{"compound": "oxygen vacancy after addition of 2 H in the near-interface region of Al₂O₃ (amorphous) on In₂O₃(001) (bixbyite)", "system": "1.9 Å into the a-Al₂O₃ from interface 1", "method": "HSE", "remark": "one site in one model; one charge is only metastable; the passivant doesn't stay bonded at the defect; includes a wider rearrangement of the stack; this method missed its lab check", "+4/+2 ionization level above the VBM of bixbyite In₂O₃ [eV]": 2.87}